formula; space group; functional; enthalpy of formation [eV/atom]
Be(HF2)F; P2_12_12_1, no. 19; GGA-PBE; -2.57